compound & case & theory & remark & result \\
\hline
amorphous indium-gallium oxide (1:5 In:Ga) & Ga atom (bonded to 4 O; to 5 O without the defect; 2.22 Å from the defect) at an O vacancy holding two H (charge +2; as one H on metal and a hydroxyl; the missing O was bonded to 3 Ga; nearest metals Ga at 2.0 Å, Ga at 2.2 Å, Ga at 2.6 Å, Ga at 3.2 Å and Ga at 3.4 Å) & LAK on r2SCAN geometries & such values missed their lab check; a learned potential made the glass & C_Q(⁷¹Ga) -23.0 MHz \\
amorphous InGaZnO4 of low density (4.75 g/cm³) & Ga atom (bonded to 4 O at 1.78 to 1.93 Å), defect-free, quenched sample 3 & HSE06 on r2SCAN geometries & such values missed their lab check; a learned potential made the glass & C_Q(⁷¹Ga) 25.9 MHz \\
amorphous gallium-zinc oxide (2:1 Ga:Zn) & Ga atom (bonded to 5 O at 1.85 to 1.99 Å), melt-quench model no. 2, without defects & r2SCAN with semicore states & such values missed their lab check; a learned potential made the glass & C_Q(⁷¹Ga) 20.3 MHz \\
amorphous 1:3:2 indium-gallium-zinc oxide & Ga atom (bonded to 5 O at 1.88 to 2.04 Å), melt-quench model no. 7, without defects & r2SCAN with semicore states & such values missed their lab check; a learned potential made the glass & C_Q(⁷¹Ga) -19.9 MHz \\
amorphous 1:4:1 indium-gallium-zinc oxide & Ga atom (bonded to 5 O at 1.87 to 2.04 Å) (the higher in coupling of 2 such), melt-quench model no. 1, without defects & DFT (r2SCAN) & such values missed their lab check; a learned potential made the glass & C_Q(⁷¹Ga) 20.1 MHz; quadrupolar asymmetry parameter η_Q 0.35 \\
amorphous 2:2:1 indium-gallium-zinc oxide & Ga atom (bonded to 5 O; to 4 O without the defect; 3.45 Å from the defect) at interstitial H (charge -1; as a hydroxyl; nearest metals Ga at 2.5 Å, In at 2.7 Å, Ga at 3.2 Å, In at 3.2 Å and Ga at 3.5 Å) & LAK on r2SCAN geometries & such values missed their lab check; a learned potential made the glass; it may ionize in a larger cell; metals trap two of the electrons, and in HSE06 such forms are almost never as stable as charge +1; includes a lasting rearrangement of the glass & C_Q(⁷¹Ga) -26.0 MHz \\
amorphous 1:1:2 indium-gallium-zinc oxide & Ga atom (bonded to 4 O; 3.25 Å from the defect) at an O vacancy holding one H (charge +1; as H on metal; the missing O was bonded to 1 In, 1 Ga and 1 Zn; nearest metals Ga at 1.6 Å, In at 2.1 Å, Zn at 2.4 Å, Zn at 3.2 Å and Zn at 3.3 Å) & LAK on r2SCAN geometries & such values missed their lab check; a learned potential made the glass & C_Q(⁷¹Ga) -18.2 MHz \\
amorphous 3:1:2 indium-gallium-zinc oxide & Ga atom (bonded to 4 O at 1.83 to 1.89 Å) (the higher in coupling of 2 such), melt-quench model no. 5, without defects & DFT (r2SCAN) & such values missed their lab check; a learned potential made the glass & C_Q(⁷¹Ga) 23.9 MHz; quadrupolar asymmetry parameter η_Q 0.60 \\
amorphous 1:2:1 indium-gallium-zinc oxide & Ga atom (bonded to 4 O; 2.52 Å from the defect) at interstitial H (charge -1; as a hydroxyl; nearest metals Zn at 2.4 Å, Ga at 2.5 Å, Zn at 2.6 Å, Ga at 2.7 Å and Zn at 2.7 Å) & DFT (r2SCAN) & such values missed their lab check; a learned potential made the glass; it may ionize in a larger cell; metals trap two of the electrons, and in HSE06 such forms are almost never as stable as charge +1 & C_Q(⁷¹Ga) 21.0 MHz; quadrupolar asymmetry parameter η_Q 0.75 \\
amorphous gallium-zinc oxide (5:1 Ga:Zn) & Ga atom (bonded to 4 O; 2.99 Å from the defect) at interstitial H (charge -1; as H on metal; nearest metals Ga at 1.6 Å, Ga at 2.1 Å, Ga at 3.0 Å, Ga at 3.1 Å and Zn at 3.3 Å) & HSE06 on r2SCAN geometries & such values missed their lab check; a learned potential made the glass; usually not the lowest form at this charge; includes a lasting rearrangement of the glass & C_Q(⁷¹Ga) 15.1 MHz \\
amorphous Ga2O3 & Ga atom (bonded to 4 O; 2.43 Å from the defect) at an O vacancy holding two H (charge +2; as one H on metal and a hydroxyl; the missing O was bonded to 3 Ga; nearest metals Ga at 1.8 Å, Ga at 1.9 Å, Ga at 2.4 Å, Ga at 3.1 Å and Ga at 3.5 Å) & LAK on r2SCAN geometries & such values missed their lab check; a learned potential made the glass & C_Q(⁷¹Ga) -13.2 MHz \\
amorphous Ga-Zn oxide (Ga:Zn = 1:2) & Ga atom (bonded to 4 O; 3.44 Å from the defect) at interstitial H (charge -1; as H on metal; nearest metals Zn at 1.6 Å, Zn at 1.7 Å, Zn at 2.9 Å, Ga at 3.0 Å and Zn at 3.2 Å) & HSE06 on r2SCAN geometries & such values missed their lab check; a learned potential made the glass; usually not the lowest form at this charge & C_Q(⁷¹Ga) 16.5 MHz \\
amorphous indium-gallium oxide (1:2 In:Ga) & Ga atom (bonded to 4 O; 3.01 Å from the defect) at an O vacancy holding one H (charge +1; as H on metal; the missing O was bonded to 2 In and 1 Ga; nearest metals Ga at 1.9 Å, In at 2.2 Å, In at 2.4 Å, Ga at 3.0 Å and Ga at 3.4 Å) & HSE06 on r2SCAN geometries & such values missed their lab check; a learned potential made the glass & C_Q(⁷¹Ga) -12.4 MHz \\
amorphous Ga-Zn oxide (Ga:Zn = 1:1) & Ga atom (bonded to 4 O; 3.61 Å from the defect) at interstitial H (charge -1; as a hydroxyl; nearest metals Ga at 2.4 Å, Zn at 2.4 Å, Zn at 2.7 Å, Zn at 3.1 Å and Zn at 3.2 Å) & HSE06 on r2SCAN geometries & such values missed their lab check; a learned potential made the glass; metals trap two of the electrons, and in HSE06 such forms are almost never as stable as charge +1; includes a lasting rearrangement of the glass & C_Q(⁷¹Ga) 14.7 MHz \\